Calculations on trigonal SrMgAg2Ga2 (space group #164) with PET-OMat-S (machine-learned potential) yield a formation energy per atom of -0.32 eV/atom.
With N12, we obtain for trigonal NaLiCuF6 (space group #162) (remark: doubtful: it includes the strain energy of another functional's geometry) a formation energy per atom of -1.72 eV/atom.